Simulation summary

HSE06-D3(BJ)//r2SCAN+rVV10 gives the reaction La* + TaCl5(g) → [1 Ta in La's place, with 2 Cl adsorbed]* + LaCl3(g) at a top La atom (originally bonded to 6 O) on bare hexagonal La2O3(0001) (1.20 nm² cell) (remark: not checked against measurements) a reaction energy of the conversion of -3.49 eV. RPBE//r2SCAN+rVV10 gives the reaction Si* + 2 AlCl3(g) → [2 Al in Si's place, with 2 Cl adsorbed]* + SiCl4(g) at a top Si atom (originally bonded to 4 O) on amorphous SiO2 with 1.4 free OH per nm² (1.45 nm² cell) (remark: not checked against measurements; a state may be metastable; another Si also takes a fifth neighbour, which the equation doesn't show; one patch of a glass that a learned potential made; the site is in a strained three-membered ring; the surface is metastable, as it has a lower form) a reaction energy of the conversion of -1.28 eV. HSE06-D3(BJ)//r2SCAN+rVV10 gives the reaction Zr* + 2 GaCl3(g) → [2 Ga in Zr's place, with 2 Cl adsorbed]* + ZrCl4(g) at a top Zr atom (originally bonded to 6 O) on bare monoclinic ZrO2(-111) (1.33 nm² cell) (remark: not checked against measurements) a reaction energy of the conversion of -0.85 eV.